Calculated properties

compound & symmetry & system & functional & remark & result \\
\hline
monoclinic Mn$_2$TiS$_4$ & No. 8 & (001)-plane biaxial strain: -0.8% & r2SCAN meta-GGA & - & lattice constant a 13.07 Å; lattice constant b 3.510 Å; lattice constant c 6.283 Å; density 3.684 g/cm³; mean distance to the nearest neighbour 2.452 Å; shortest distance from S to its first shell of neighbours 2.393 Å \\
tetragonal Np$_2$Pt$_2$In & No. 127 & - & LDA (VWN) & not the ground state & calculated band gap 0.00 eV \\
cubic CaLaAuCu & No. 216 & - & optB86b-vdW & - & density of states within about 0.2 eV of the Fermi level 0.707 states/eV per atom; mean Fermi velocity 4.549 10⁵ m/s \\
rhombohedral Hg$_2$SSe & No. 160 & ordered R3m structure with 38% unlike-atom pairs & PET-OMat-S (machine-learned potential) & - & energy relative to the R3m order with 25% unlike pairs -0.098 meV/atom \\